Calculated properties

According to PET-OMat-S (machine-learned potential), SbTe [P-3m1, #164] has an atomic volume of 35 Å3/atom.

According to r²SCAN, LuSc2TaO7 [C2221] has a conduction-band effective mass of 1.21 m_0.

According to rev-vdW-DF2, a neutral Hf monovacancy (5-fold site) in Hf4CN2 [I-4m2, #119] (simulation box of 35 atoms) has a DOS near E_F (about ±0.4 eV) of 0.441 states/eV per atom.

At the LDA level, a (11-20)-oriented surface of ordered W0.5Mo0.5N [P3m1, #156] (4.4 Å thick) (remark: doubtful: it includes the strain energy of another functional's geometry) shows a surface energy σ of 1.9 J m-2.

At the LDA level, a (0 1 0)-oriented surface of ordered Hf0.5Zr0.5O2 [Pmmn, #59] (3.5 Å thick) shows a CBM depth below vacuum of 2.8 eV.

At the HSE06@PBE level, a (11-20)-oriented surface of CsLuS2 [R-3m, #166] (4.0 Å thick) shows a computed E_g of 3.9 eV.

According to HSE06, a (1 1 0)-oriented surface of chalcopyrite magnesium germanium arsenide (6.3 Å thick) has a computed min. direct gap of 0.995 eV.

At the GGA-PBE level, a (1 1 0)-oriented surface of diamond cubic silicon (5.8 Å film with H-terminated surfaces) shows a surface formation energy with respect to the bulk and H2 molecules of 0.134 J m-2.

According to LDA, a 2D form of WSeTe [P6_3mc, #186] (1 monolayer) (remark: doubtful) has a CBM depth below vacuum of 3.6 eV.

At the LDA level, I substituting for Te (next to 6 Ge) in Ge2SbAlTe5 [P3m1] (1 in 20) shows a computed energy gap between occupied and unoccupied states of 0.000 eV.

According to PBE+D3(BJ), a 2D form of Hg3B2O6 [R-3c, #167] (thickness of 2 layers) has a mean nearest-neighbour distance of 1.560 angstrom, a thickness t measured between outermost atomic centres of 3.023 angstrom and an average interlayer spacing of 2.364 angstrom.

At the PET-MAD-S 1.6 (machine-learned potential) level, cesium silver antimony iodide [P4/mmm, #123] shows an enthalpy of formation of -1.1 eV per atom.